DFT results

| Compound | Symmetry | System | Method | Remark | top zone-centre optical mode [cm⁻¹] |
|---|---|---|---|---|---|
| Ir<sub>5</sub>V<sub>3</sub> | #38 | - | MACE-MPA-0 (machine-learned potential) | without LO-TO splitting | 217 |
| TiP<sub>2</sub>O<sub>6</sub>F<sub>2</sub> | #164 | -1.5% biaxial strain parallel to (0001) | r²SCAN+D3(BJ) | without LO-TO splitting | 1202 |
| Al<sub>3</sub>Zr<sub>2</sub>Hf<sub>2</sub> | #191 | - | PET-OMat-S (machine-learned potential) | without LO-TO splitting | 416 |
| ordered In<sub>0.75</sub>Ga<sub>0.25</sub>Te<sub>0.5</sub>Se<sub>0.25</sub>S<sub>0.25</sub> | #8 | shear strain of +2.25% between the [001] and [010] directions | HSE06+D3(BJ) | without LO-TO splitting | 296 |